thortveitite (scandium disilicate) (C2/m), +2% biaxial strain in (001), no Poisson relaxation by GGA-PBEsol -> average electron effective mass 2.06 m₀
GaH₂ScTe₂ (Pmm2) by GGA-PBEsol -> ρ 5.856 g cm⁻³, average distance from each atom to its closest neighbor 2.216 Å, cell parameter a 3.352 Å, lattice parameter b 4.017 Å, c lattice constant 7.833 Å, mean bond length between the Sc site and its 2 nearest neighbours 1.890 Å
C₂HfSi (P6₃mc) by r²SCAN (remark: without LO-TO splitting) -> ω_max(Γ) 857 cm-1
ordered Ge₀.₂Si₀.₈C (Cm) by PET-MAD-S 1.6 (machine-learned potential) -> Voigt–Reuss–Hill shear modulus 170.9 GPa, isotropic Young's modulus in the Voigt–Reuss–Hill (VRH) scheme 399.4 GPa, Poisson's ratio (Voigt–Reuss–Hill average) 0.169, HV (empirical estimate) 25.81 GPa, longitudinal sound speed in the polycrystalline material 10.60 km/s, polycrystalline shear wave velocity 6.690 km/s